We ran RPBE on rescaled r2SCAN geometries on N in an interstitial position (N(i)) in V in Im-3m, no. 229 (lowest-energy site, N coordinated by 6 V, relative to gas-phase N2) (remark: the same calculation in r2SCAN missed its lab check on heats of solution; run without spin, though r2SCAN would give the crystal moments) and found that its heat of solution without zero-point correction is -2.46 eV and its ZPE-corrected solution energy (ZPE from r2SCAN) is -2.42 eV.
We ran optB86b-vdW on r2SCAN geometries on a substitutional Ag impurity at the W site (AgW) in W2C in P-31m, no. 162 (remark: not checked against measurements) and found that its defect formation energy of dissolved Ag, chemical potentials fixed by bulk Ag and bulk W is 2.46 eV.
We ran RPBE on rescaled r2SCAN geometries on interstitial B in Al in Fm-3m (most stable site, B next to 6 Al, B taken from α-rhombohedral B) (remark: the same calculation in r2SCAN missed its lab check on heats of solution) and found that its heat of solution without zero-point correction is 1.47 eV.
We ran DD-PBE0 on r2SCAN geometries on an extra Y atom in hydrogenated amorphous silicon carbonitride (SiCN:H) with 39% H (charge 0, mean over cells' lowest sites) (remark: not checked against measurements; the glass is a bond-switching model; the glass settled further in some cells) and found that its dissolution energy with respect to a free Y atom is -3.81 eV.
When Co on Ti's site in Ti2AlC in P63/mmc is calculated with r2SCAN (remark: not checked against measurements), the defect formation energy of dissolved Co, chemical potentials fixed by bulk Co and bulk Ti is 2.56 eV.
When interstitial O in PtAl2 in Fm-3m (most stable site, O next to 2 Al and 1 Pt, O taken from H2O with release of H2) is calculated with r2SCAN (remark: not checked against measurements; a lower, broken-up form of the interstitial isn't counted), the heat of solution without zero-point correction is 0.77 eV and the dissolution energy including zero-point vibrational energy is 0.55 eV.
We ran PBEsol on r2SCAN geometries on Cu on Co's site in CoSi2 in Fm-3m (rich limits set by the pure elements or spontaneous vacancies, ignoring other compounds) (remark: not checked against measurements) and found that its solution energy of Cu under Co-rich conditions, relative to bulk Cu is 1.34 eV and its solution energy of Cu under Si-rich conditions, relative to bulk Cu is -0.40 eV.
We ran rev-vdW-DF2 on r2SCAN+rVV10 geometries on one Ne atom in vitreous Si2N2O (lowest-energy solute site in one amorphous cell, centred 2.74 Å from the nearest atom of the solute-free host, minimum solute–host separation r(Ne–O) = 2.76 Å) (remark: not checked against measurements; a learned potential made the glass) and found that its insertion energy (from the gas phase, negative when bound) is -0.05 eV.